{"formula": "Ca2Co3FeP2Si2", "sg": "C2", "case": "-1.2% (001) biaxial strain", "xc": "r2SCAN meta-GGA", "remark": "without LO-TO splitting", "highest-frequency Γ mode without LO–TO splitting [cm⁻¹]": 422}